Q: What does DFT (r2SCAN) give for rhombohedral YAc₂ScO₆ (R3)?
A: The E_f is -3.8 eV/atom.